Computed values

Within LAK, Hf4PtCu in P4/mmm is found to have a N(E) within ~0.2 eV of EF of 0.587 states/eV per atom.